DFT results

Compound	Space group	System	Functional	Remark	Result
ordered Hf0.5Zr0.5O2	Pc	Ag incorporated on the Hf sublattice, polar orthorhombic phase, Hf and Zr in alternate (001) planes, charge -3, atom: Hf with 7 O at 1.95 to 2.27 Å, 3.7 Å from the defect	PBEsol ΔSCF on r2SCAN geometries	such values missed their lab check, which had only other elements; the frozen core may make Hf's shifts 10 to 20% too large	Hf 4f BE shift vs. pristine crystal -0.65 eV
monoclinic hafnium dioxide	P2_1/c	Na incorporated on the Hf sublattice, charge -3, atom: Hf with 7 O at 1.97 to 2.32 Å, 3.2 Å from the defect	HSE06 ΔSCF on r2SCAN geometries	such values missed their lab check, which had only other elements; the frozen core may make Hf's shifts 10 to 20% too large	Hf 4f BE shift vs. pristine crystal -0.93 eV
bilayer of a-HfO2 on top of a-SiO2	-	Hf atom (bonded to 5 O at 1.96 to 2.31 Å and 1 Hf at 3.63 Å; 2.1 Å from the defect's centre; 0.9 Å into the amorphous HfO2 from the interface) at an O vacancy (charge 0; 2.7 Å into the amorphous HfO2 from the interface) in a stack	PBEsol ΔSCF on HSE06 geometries	atoms' shifts narrowly missed their lab check; one small model of the interface; the frozen core made Hf's shifts 21% too large in test molecules	Hf 4f CLS vs. the same atom with the defect absent -0.63 eV; ΔEB^initial(Hf 4f) vs. the same atom without the defect -0.14 eV; final-state component of the Hf 4f CLS vs. the same atom in the defect-free cell -0.49 eV
bilayer of a-HfO2 on top of a-Al2O3	-	Hf atom (bonded to 5 O at 1.94 to 2.13 Å; 4.3 Å into the amorphous HfO2 from the interface) in a stack	r2SCAN ΔSCF on HSE06 geometries	atoms' shifts narrowly missed their lab check; one small model of the interface; the frozen core made Hf's shifts 21% too large in test molecules	Hf 4f XPS peak shift towards higher binding energy from the average position inside the amorphous HfO2 -0.01 eV
HfO2 on In-terminated InAs(001)	-	Hf atom (bonded to 6 O at 2.03 to 2.20 Å; 1.7 Å into the amorphous HfO2 from the interface) in a stack	r2SCAN ΔSCF on HSE06 geometries	atoms' shifts narrowly missed their lab check; one small model of the interface; the frozen core made Hf's shifts 21% too large in test molecules	Hf 4f XPS peak shift towards higher binding energy from the average position inside the amorphous HfO2 -0.16 eV
bilayer of a-HfO2 on top of a-In2O3	-	Hf atom (bonded to 5 O at 1.97 to 2.46 Å and 1 N at 2.05 Å; bonded to the added N; 0.9 Å into the amorphous HfO2 from the interface) at an O vacancy with added NH (charge +4; 1.3 Å into the amorphous In2O3 from the interface) in a stack	r2SCAN ΔSCF on HSE06 geometries	atoms' shifts narrowly missed their lab check; one small model of the interface; includes a wider rearrangement of the stack; atoms move off their sites; the passivant doesn't stay bonded at the defect; the frozen core made Hf's shifts 21% too large in test molecules	Hf 4f CLS vs. the same atom with the defect absent 0.40 eV
amorphous HfO2 on amorphous InGa3Zn2O8	-	Hf atom (bonded to 5 O at 1.98 to 2.13 Å; 1.4 Å into the amorphous HfO2 from the interface) in a stack	PBEsol ΔSCF on HSE06 geometries	atoms' shifts narrowly missed their lab check; one small model of the interface; the frozen core made Hf's shifts 21% too large in test molecules	Hf 4f XPS peak shift towards higher binding energy from the average position inside the amorphous HfO2 0.00 eV; Hf 4f binding-energy shift in the initial-state approximation, referenced to the mean line inside the amorphous HfO2 layer -0.08 eV; final-state (relaxation) component of the Hf 4f chemical shift referenced to the mean peak position inside the amorphous HfO2 0.08 eV
orthorhombic Hf0.5Zr0.5O2(100) film on an amorphous SiO2 substrate	-	Hf atom (bonded to 6 O at 1.99 to 2.30 Å and 1 Hf at 3.52 Å; 2.1 Å from the defect's centre; 4.0 Å into the orthorhombic Hf0.5Zr0.5O2 from the interface) at an O vacancy (charge -2; 5.7 Å into the orthorhombic Hf0.5Zr0.5O2 from the interface) in a stack	r2SCAN ΔSCF on HSE06 geometries	atoms' shifts narrowly missed their lab check; one small model of the interface; the alloy is an ordered stand-in; the frozen core made Hf's shifts 21% too large in test molecules	core-level Hf 4f binding-energy shift (relative to the mean line inside the orthorhombic Hf0.5Zr0.5O2 without the defect) -1.49 eV
amorphous HfO2 between TiN(001) electrodes with 5.2 more O per nm²	-	Hf atom (bonded to 5 O at 1.89 to 2.12 Å; 3.5 Å from the defect's centre; 3.4 Å into the amorphous HfO2 from the electrode's outer plane) at La on Hf's site (2.9 Å into the amorphous HfO2 from the electrode's outer plane) in a stack	LAK ΔSCF on r2SCAN geometries	atoms' shifts narrowly missed their lab check; one small model of the interface; the stack has a lower, rebuilt form; includes a wider rearrangement of the stack; atoms move off their sites; the frozen core made Hf's shifts 21% too large in test molecules	Hf 4f CLS vs. the same atom with the defect absent -0.82 eV
bilayer of a-HfO2 on top of a-InGaZn4O7	-	Hf atom (bonded to 5 O at 1.93 to 2.25 Å; 2.4 Å from the defect's centre; 0.5 Å into the amorphous HfO2 from the interface) at an O vacancy with added 2 H (charge +4; 1.2 Å into the amorphous InGaZn4O7 from the interface) in a stack	PBEsol ΔSCF on HSE06 geometries	atoms' shifts narrowly missed their lab check; one small model of the interface; includes a wider rearrangement of the stack; the passivant doesn't stay bonded at the defect; the frozen core made Hf's shifts 21% too large in test molecules	ΔBE(Hf 4f) vs. the interior mean of defect-free amorphous HfO2 0.65 eV; Hf 4f binding energy shift due to initial-state effects, relative to the line averaged over the interior of the amorphous HfO2 before the defect is introduced 0.69 eV; ΔBE(Hf 4f), final-state component, w.r.t. avg. BE inside defect-free a-HfO2 -0.04 eV
HfO2/Si(001) stack	-	Hf atom (bonded to 8 O at 2.00 to 2.73 Å; 2.8 Å from the defect's centre; 2.9 Å into the amorphous HfO2 from the interface) at interstitial H (charge +1; 2.2 Å into the amorphous HfO2 from the interface) in a stack	r2SCAN ΔSCF on HSE06 geometries	atoms' shifts narrowly missed their lab check; one small model of the interface; a final state kept from drawing electrons into an empty level; the frozen core made Hf's shifts 21% too large in test molecules	ΔBE(Hf 4f) vs. the interior mean of defect-free amorphous HfO2 0.55 eV
a-HfO2 on monolayer WSe2	-	Hf atom (bonded to 7 O at 1.98 to 2.34 Å; 2.0 Å from the defect's centre; 2.9 Å into the amorphous HfO2 from the interface) at an O dangling bond (backed by two Hf) (charge -1; 1.6 Å into the amorphous HfO2 from the interface) in a stack	HSE06 ΔSCF on HSE06+D3(BJ) geometries	atoms' shifts narrowly missed their lab check; one small model of the interface; the frozen core made Hf's shifts 21% too large in test molecules	Hf 4f CLS vs. the same atom with the defect absent -0.62 eV
monoclinic HfO2(010) between Pt(111) electrodes	-	Hf atom (bonded to 5 O at 2.06 to 2.25 Å and 2 Pt at 2.72 to 3.27 Å; 2.5 Å into the monoclinic HfO2(010) from the electrode's outer plane) in a stack	LAK ΔSCF on r2SCAN geometries	atoms' shifts narrowly missed their lab check; one small model of the interface; the shift's zero is unsure by a few tenths of an eV; the frozen core made Hf's shifts 21% too large in test molecules	Hf 4f XPS chemical shift referenced to the average binding energy of sites 3 to 5.5 Å from the metal in monoclinic HfO2(010) -0.22 eV
bilayer of a-La2O3 on top of a-HfO2	-	Hf atom (bonded to 7 O at 2.03 to 2.25 Å; 2.1 Å into the amorphous HfO2 from the interface) in a stack	HSE06 ΔSCF	atoms' shifts narrowly missed their lab check; one small model of the interface; the frozen core made Hf's shifts 21% too large in test molecules	Hf 4f XPS peak shift towards higher binding energy from the average position inside the amorphous HfO2 0.20 eV
Al-doped HfO2/SiO2 dielectric stack on the (001) surface of silicon	-	Hf atom (bonded to 6 O at 1.95 to 2.80 Å; 4.8 Å into the amorphous HfO2 from the SiO2/HfO2 interface nearest the channel's lower face) in a stack	HSE06 ΔSCF	atoms' shifts narrowly missed their lab check; one small model of the interface; a final state kept from drawing electrons into an empty level; the frozen core made Hf's shifts 21% too large in test molecules	Hf 4f XPS peak shift towards higher binding energy from the average position inside the amorphous HfO2 -0.17 eV